Simulation summary

r2SCAN meta-GGA gives ordered Ra2SrSe2.5S0.5 (C2/m, no. 12) a direction-averaged optical dielectric constant of 4.597 and a long-wavelength index of refraction (isotropic average) of 2.144.
DFT (PBEsol) gives ordered AlP0.5As0.25Sb0.25 (P-4m2, no. 115) (remark: doubtful) a direction-averaged optical dielectric constant of 9.631, an average lattice thermal conductivity at room temperature of 28.88 W/m·K, a κL (⊥ c, 300 K) of 33.38 W/m·K, a lattice thermal conductivity κL along c at room temperature of 19.88 W/m·K, a directionally averaged lattice thermal conductivity at room temperature without isotope scattering of 29.23 W/m·K and a long-wavelength index of refraction (isotropic average) of 3.103.
r2SCAN meta-GGA predicts that ZrMgF6 (C2/m, no. 12) (remark: doubtful: the cell's symmetry or starting geometry may have kept it from a lower structure) has a direction-averaged optical dielectric constant of 1.957.
SOGGA predicts that InSc2BN4 (Pm, no. 6) (remark: doubtful) has a direction-averaged optical dielectric constant of 7.973 and a long-wavelength index of refraction (isotropic average) of 2.824.
HLE16 predicts that ordered Cd0.5Zn0.5S0.5Se0.5 (Pmn2_1, no. 31) has a direction-averaged optical dielectric constant of 4.691 and a long-wavelength index of refraction (isotropic average) of 2.166.
HLE16 predicts that Cs5AuSOSe (P4mm) has a direction-averaged optical dielectric constant of 2.781, a long-wavelength index of refraction (isotropic average) of 1.668 and a ne − no of 0.099.
r2SCAN meta-GGA gives pyroxene-type GaBiO3 (+2.4% uniaxial strain along [001]) a direction-averaged optical dielectric constant of 4.730 and a long-wavelength index of refraction (isotropic average) of 2.175.
r2SCAN meta-GGA predicts that Lu2S2Te (Immm, no. 71) has a direction-averaged optical dielectric constant of 6.451 and a long-wavelength index of refraction (isotropic average) of 2.540.
r²SCAN+D4 predicts that Hg4As5P3 (P1) (remark: doubtful) has a direction-averaged optical dielectric constant of 13.56 and a long-wavelength index of refraction (isotropic average) of 3.682.
HLE16 predicts that AlSr2AsO6 (Fm-3m, no. 225) has a direction-averaged optical dielectric constant of 3.785, a long-wavelength index of refraction (isotropic average) of 1.946 and a ne − no of 0.000.
r2SCAN meta-GGA predicts that LiNb3O8 (Cm) has a direction-averaged optical dielectric constant of 4.518 and a long-wavelength index of refraction (isotropic average) of 2.126.
r²SCAN+D3(BJ) gives coesite (SiO2) (C2/c, no. 15) (+1.2% biaxial strain in the (100) plane) a direction-averaged optical dielectric constant of 2.522 and a long-wavelength index of refraction (isotropic average) of 1.588. Experimentally, unstrained SiO2 (amorphous) has an electronic permittivity of 2.13. Experimentally, unstrained SiO2 (coesite, C2/c) has a refractive index of 1.596 (at 589 nm, mean index).
DFT (PBEsol) gives Pb2O3 (P2_1/c, no. 14) (at 4 GPa) (remark: doubtful) a direction-averaged optical dielectric constant of 7.771 and a long-wavelength index of refraction (isotropic average) of 2.788.
r²SCAN+D4 gives MgHgZnSe3 (P3m1) (remark: doubtful) a direction-averaged optical dielectric constant of 6.962 and a long-wavelength index of refraction (isotropic average) of 2.639.
LDA+U predicts that MgZnHgCl6 (Cm) has a direction-averaged optical dielectric constant of 3.787 and a long-wavelength index of refraction (isotropic average) of 1.946.
DFT (PBEsol) predicts that TaSr3N3 (Cmcm, no. 63) (remark: doubtful) has a direction-averaged optical dielectric constant of 7.436 and a long-wavelength index of refraction (isotropic average) of 2.727.